DFT results

am-SiO<sub>2</sub> with a surface OH concentration of 4.1 per nm², C atom (in C6H16NSi; bonded to 2 H, N and C; one of 2 alike) of the adsorbed product of the step O-H* + SiMe3(NEt2) → O-SiMe2(NEt2)* + CH4, surface coverage 0.69 nm⁻² | PBEsol ΔSCF on r2SCAN+rVV10 geometries (remark: its lab check passed, but had no case like this; one small patch, and a learned potential made the glass; the surface is metastable, as it has a lower form; the product may have lower forms) | C 1s binding energy (referenced to the vacuum level of the adsorbate-free surface, calibrated to one measured line) 291.03 eV